- SnSb2Te4 (R-3m, rhombohedral), under uniaxial strain of +1.5% in the [1-100] direction, other dimensions fixed: r²SCAN+rVV10 mean distance to the nearest neighbour 3.067 Å, shortest distance from Sb to its first shell of neighbours 3.010 Å, longest distance from Sb to its first shell of neighbours 3.202 Å